Simulation summary

At the r2SCAN level, a (1 1 0)-oriented surface of copper palladium oxide (CuPdO2) (Pmna) shows a specific surface energy of 1.40 J/m2.
According to r2SCAN, intermetallic Tm3MgRh4 (0001) (R-3m) has a specific surface energy of 1.77 J/m2.
At the r2SCAN level, the (010) surface of MnFe6Sn (Cmmm) shows a specific surface energy of 1.90 J/m2.
At the r2SCAN level, intermetallic Ca3AgSn3 (1 1 3) (C2/m) shows a specific surface energy of 0.75 J/m2.
At the r2SCAN level, a (2 0 1)-oriented surface of barium titanium oxide (Ba3Ti3O8) (C2/m) shows a specific surface energy of 0.88 J/m2.
At the r2SCAN+rVV10 level, a (0 1 0)-oriented surface of magnesium zinc telluride (MgZn2Te3) (Cc) shows a specific surface energy of 0.44 J/m2.
According to r2SCAN, intermetallic Cr8Rh (1 0 1) (I4/mmm) has a specific surface energy of 2.36 J/m2.
At the r2SCAN+rVV10 level, the (100) surface of Ga5As3S3 (Pmm2) shows a specific surface energy of 0.70 J/m2.
At the r2SCAN level, Cu2AgAsTe4 (1 0 0) (I-4) shows a specific surface energy of 0.29 J/m2.
According to r2SCAN+rVV10, Hg4Se3S (0 0 1) (P-4m2) has a specific surface energy of 0.25 J/m2.
According to r2SCAN, the (114) surface of Zr12AgAl3 (P4/mmm) has a specific surface energy of 1.75 J/m2.
According to r2SCAN, InB3O6 (1 0 -1) (C2) has a specific surface energy of 0.83 J/m2.